Calculated properties

In3 P2 Sb1 (P3m1)
functional: DFT-PBE
lattice constant a: 4.369 Å
lattice constant c: 10.75 Å
density: 4.933 g/cm³
mean distance to the nearest neighbour: 2.624 Å
shortest distance between two atoms: 2.571 Å

SbTiO3 (R3m), (11-20) surface, 5.6 Å film
functional: DFT (LDA)
density of states within about 0.2 eV of the Fermi level: 0.637 states/eV per atom
largest spin moment on one atom: 0.000 μB